DFT results

Crystal  System  Functional  Remark  ¹⁷O quadrupole coupling constant (C_Q) [MHz]
amorphous In-Zn oxide (In:Zn = 1:1)  O atom (bonded to 3 In and 1 Zn; 2.61 Å from the defect) at an O vacancy holding one H (charge -1; as H on metal; the missing O was bonded to 1 In and 3 Zn; nearest metals Zn at 2.2 Å, Zn at 2.2 Å, Zn at 2.2 Å, In at 2.3 Å and Zn at 2.7 Å)  HSE06 on r2SCAN geometries  such values missed their lab check; a learned potential made the glass; it may ionize in a larger cell; metals trap two of the electrons, and in HSE06 such forms are almost never as stable as charge +1  3.59
indium gallium oxide (amorphous, 1 In per 2 Ga)  O atom (bonded to 1 In and 2 Ga at 1.86 to 2.21 Å), quenched structure 7, no defects  r2SCAN with semicore states  such values missed their lab check; a learned potential made the glass  4.03